First-principles data

- clean TiN(100), surface Ti atom (bonded to 5 N, and to Cl and Ti of the adsorbate; level with the adsorbate-free surface's top heavy atom) beside the adsorbed product of the step TiCl4 → TiCl3* + Cl*, at a coverage of 0.86/nm²: PBEsol ΔSCF on r²SCAN+rVV10 geometries (remark: its lab check passed, but had no case like this; not fully relaxed in its magnetic state; its calibration, in a metal, may not carry over; the product may have lower forms) Ti 2p3/2 binding energy (referenced to the Fermi level, calibrated to one measured line) 454.67 eV
- bare TiO₂ rutile (110) surface, surface Ti atom (bonded to 5 O, and to Si of the adsorbate; 1.2 Å below the adsorbate-free surface's top heavy atom) beside the adsorbed product of the step Si2Cl6 → SiCl3* + SiCl3* (SiCl3 = trichlorosilyl), at a coverage of 0.87/nm²: PBEsol ΔSCF on r²SCAN+rVV10 geometries (remark: its lab check passed, but had no case like this; its calibration, in a metal, may not carry over; the product may have lower forms; less sure for a transition metal in a compound) Ti 2p3/2 binding energy (referenced to the vacuum level of the adsorbate-free surface, calibrated to one measured line) 462.89 eV
- bare C54-TiSi2(001), surface Ti atom (bonded to H and 7 Si, and to B of the adsorbate; level with the adsorbate-free surface's top heavy atom) beside intact adsorbed BH3, coverage 0.64 per nm²: PBEsol ΔSCF on r²SCAN+rVV10 geometries (remark: its lab check passed, but had no case like this; the thin slab distorts; the surface is metastable, as it has a lower form; its calibration, in a metal, may not carry over; a bond of the surface opens) Ti 2p3/2 binding energy (referenced to the Fermi level, calibrated to one measured line) 453.86 eV